{"formula": "B-doped Si (Fd-3m, 9.2×10²⁰ cm⁻³, 1.85 at.% substitutional B)", "case": "neutral dopants in a periodic supercell, undoped r2SCAN lattice parameters, without SOC", "xc": "TASK on r2SCAN geometries", "remark": "not checked against measurements", "impurity potential seen by holes 0.38 eV from E_V at a crystal momentum transfer of 0.67 Å⁻¹ (rms matrix element × V_cell) [eV Å³]": 13}
{"formula": "gaseous Al(MeCp)Me2", "case": "name: dimethyl(methylcyclopentadienyl)aluminium", "xc": "PBE0-D3(BJ)//ωB97X-D3(BJ)", "remark": "not checked against measurements", "vertical IE [eV]": 7.69, "adiabatic ionization energy [eV]": 7.52}
{"formula": "Ga-substituted hexagonal MoSi2(10-11) (one Mo site, 4.6 Å below the Si-terminated surface)", "xc": "RPBE on rescaled rev-vdW-DF2 geometries", "remark": "the same calculation in rev-vdW-DF2 missed its lab check on pure metals", "substitution energy of Ga for Mo (Ga referenced to gas-phase GaH3 minus 3/2 H2, Mo to solid Mo) [eV]": 2.68}
{"formula": "aqueous cleavage of the Si-N bond of SiH-NH at a corner of the cage Si4(NH)6, whose other corners bear H (a cluster model of silicon nitride) by water", "case": "associative mechanism, in pure water, 3 extra water molecules treated explicitly", "xc": "PBE0-D3(BJ)/SMD//B3LYP-D4", "remark": "this method missed its lab check", "ΔG of the reactant complex vs. separated reactants (25 °C) [kJ/mol]": 0.5, "activation free energy ΔG‡ from the isolated reactants to TS1 at 25 °C (H transfer with formation of the Si-O bond) [kJ/mol]": 76.1, "ΔG(INT) vs. separated reactants (adduct, 25 °C) [kJ/mol]": 28.1, "G(TS2) − G(separated reactants) for the Si–N bond-breaking step at 25 °C [kJ/mol]": 29.4, "relative free energy of the product complex (PC) at 25 °C, with the sum of the isolated reactants set to zero [kJ/mol]": -98.4}
{"formula": "Li2IrIn", "sg": "F-43m", "case": "r2SCAN structure", "xc": "DFT-r2SCAN", "ballistic conductance per unit area across the (001) plane [×10¹⁵ S/m²]": 0.663, "ballistic conductance per unit area across the (110) plane [×10¹⁵ S/m²]": 0.640, "ballistic conductance per unit area across the (111) plane [×10¹⁵ S/m²]": 0.635}
{"formula": "rutile titanium(IV) oxide", "case": "Zn interstitial defect (Zn_{i})", "xc": "DFT-HSE06", "r_min(Zn–O), charge state q = +2 [Å]": 1.87, "r_min(Zn–O), charge state q = +1 [Å]": 1.87}
{"formula": "polar Pca2₁ Hf0.5Zr0.5O2 containing La on 6.25% of cation sites together with compensating O-site vacancies on 1.56% of O sites", "case": "ε_biax = -3%, (111) film, one Hf15Zr15La2O63 SQS, monodomain, axes: 1 long, 3 along P (P = 0 in fluorite)", "xc": "DFT-PBEsol", "remark": "not checked against measurements", "d33,f along the film normal [pm/V]": -8.34}
{"formula": "CH4 adsorbed on bare W(110)", "case": "coverage 0.88 per nm², intact", "xc": "vdW-DF2", "remark": "the same calculation in r2SCAN+rVV10 missed its lab check", "binding energy to the surface (negative if bound) [eV]": -0.12}
{"formula": "cubic gallium monoarsenide", "case": "Mg at the Ga position (Mg_{Ga})", "xc": "DD-RSH-CAM", "remark": "this method missed its lab check", "maximum stable charge state [e]": 0.00, "lower limit of the stable charge states [e]": -1}
{"formula": "gaseous Ni(CO)2(CNMe)", "case": "name: dicarbonyl(methyl isocyanide)nickel", "xc": "PBE0-D3(BJ)//ωB97X-D3(BJ)", "remark": "not checked against measurements", "vertical first electron affinity [eV]": 0.30, "EA (adiabatic) [eV]": 0.68, "vertical detachment energy of the anion [eV]": 1.25}
{"formula": "amorphous ternary oxide containing indium and gallium in a mole ratio of 3 to 1", "case": "Ga atom (bonded to 5 O; 3.84 Å from the defect) at an O vacancy (charge +2; the missing O was bonded to 3 In and 1 Ga; nearest metals Ga at 1.9 Å, In at 2.3 Å, In at 2.5 Å, In at 2.5 Å and In at 3.4 Å)", "xc": "DFT-r2SCAN", "remark": "such values missed their lab check; a learned potential made the glass; includes a lasting rearrangement of the glass", "⁷¹Ga QCC (C_Q) [MHz]": 17.3, "asymmetry η_Q of the quadrupole coupling tensor": 0.61}
{"formula": "the gas-phase reaction CoCp(CO)2 + H2O → Co(OH)(CO)2 + CpH", "xc": "PBE0-D3(BJ)", "magnitude of the imaginary vibrational frequency at the first-order saddle point [cm^-1]": 804, "O-H distance of the breaking bond at the TS [Å]": 1.369, "Co-C distance of the breaking bond at the TS [Å]": 3.149, "TS C-H bond distance (bond being made) [Å]": 1.258, "TS Co-O bond distance (bond being made) [Å]": 1.857}